Simulation summary

Within r2SCAN+rVV10, FeNbSe3 (P21/m) is found to have an exfoliation energy of 20.8 meV/Å². cadmium telluromolybdate (CdMoTeO6) (P-421m) was studied in r2SCAN+D4, where its exfoliation energy equals 31.17 meV/Å². S6ScTa2 (C2/m) was studied in r2SCAN+rVV10, where its exfoliation energy equals 20.8 meV/Å² and its exfoliation energy without the dispersion term equals 4.45 meV/Å². Within r2SCAN+rVV10, BrI2La2 (R-3m) is found to have an exfoliation energy of 13.57 meV/Å².